## Ba3HfO9Zr2 in Cmmm, no. 65, +1.2% shear strain between [100] and [001]
SevenNet-0 (machine-learned potential) results
ΔE vs. the undeformed cell: 0.572 meV per atom
σ_shear: 1.006 GPa

## SrPb3S2Se2 in R-3m
PET-OMAD-S (machine-learned potential) results
lowest optical phonon frequency at Γ (imaginary shown as negative): 35.88 1/cm

## CoHfNiY in Pmc21, no. 26, +2.4% uniaxial strain along [100]
DFT-PBE results
maximum first-shell bond length around nickel: 2.827 Å
average strain perpendicular to the loading direction: -1.110 %

## Hg3Te4Zn in P-4m2, no. 115
DFT-PBE results
E_form: -0.26 eV/atom

## MgZnO2 in R-3m, -4.5% biaxial strain in the (0001) plane
DFT-PBEsol results
lowest optical phonon frequency at Γ (imaginary shown as negative): 178.2 1/cm
average ε_∞: 3.917

## Mo2NaO8V in C2/c, no. 15
DFT (r2SCAN) results
highest spin moment of any atom: 1.720 μB

## AlGa3In2N6 in Pm, no. 6, +1.5% biaxial strain in the (001) plane
DFT-PBE results
calculated VBM–CBM gap: 0.58 eV

## SnO in Pmn21
rev-vdW-DF2 results
a-axis length: 3.365 Å
cell length b: 5.864 Å
ρ: 5.873 g/cc
mean nearest-neighbor separation: 2.149 Å
lab value: SnO (tetragonal, P4/nmm): density = 6.446 g/cm³ (273 K)

## CdCl2 in R-3m
LDA+SOC results
electron band mass: 0.34 mₑ

## Hf3Co4Ni2Si6 in C2/m
PET-OMat-S (machine-learned potential) results
bulk modulus: 180 GPa

## Nb2Ru4TaTi in Amm2, no. 38, at 6 GPa
DFT (LDA) results
density of electronic states g(E) within roughly 0.2 eV on either side of the Fermi level: 0.942 states/eV per atom

## GaInS2, two-dimensional crystal, on the lattice of InGaSe2
MS2 results
remark: doubtful
electron affinity χ: 4.88 eV

## FeNi3 in I4/mmm, no. 139
EAM (force field) results
energy relative to the Pmmn phase: -27.89 meV per atom

## BaIn2Al2 in Imm2, +3.6% biaxial strain in the (001) plane
PBEsol+SOC results
density of electronic states g(E) within roughly 0.2 eV on either side of the Fermi level: 0.344 states/eV per atom

## double perovskite Ba2MgO6Te
DFT (r2SCAN) results
a-axis length: 8.138 Å
ρ: 6.441 g/cc
mean nearest-neighbor separation: 2.146 Å

## MoReS4 in P-6m2, no. 187, at 0.5 GPa
DFT (LDA) results
density of electronic states g(E) within roughly 0.2 eV on either side of the Fermi level: 0.544 states/eV per atom

## HgZn3S3Se in P3m1
PW91 results
calculated lowest direct band-gap energy E_dir: 0.708 eV

## AsO6Pb2Ta in Amm2, no. 38
DFT-PBEsol results
ρ: 8.732 g/cc
mean nearest-neighbor separation: 1.959 Å
a-axis length: 8.148 Å
cell length b: 5.776 Å
c: 6.193 Å
avg. NN distance at the As site (6 neighbors): 2.158 Å

## B3GaN2P2 in Cm, no. 8
GFN1-xTB (tight binding) results
lowest optical phonon frequency at Γ (imaginary shown as negative): 146.7 1/cm

## C4GeSi5 in P3m1, no. 156, at 4 GPa
DFT-PBEsol results
density of electronic states g(E) within roughly 0.2 eV on either side of the Fermi level: 0.196 states/eV per atom

## As3In4P in I-42m, no. 121
PET-OMat-S (machine-learned potential) results
E_form: -0.23 eV/atom

## CaCl2 in R-3m, no. 166
r²SCAN+D3(BJ)-ATM results
electron band mass: 0.91 mₑ

## vacancy-ordered double perovskite Cl6Cs2Sn
DFT-PBEsol results
remark: doubtful
directional harmonic mean hole mass ⟨1/m_h*⟩⁻¹: 1.661 mₑ

## B2C6K in Amm2, no. 38
DFT-PBE results
maximum first-shell bond length around boron: 1.538 Å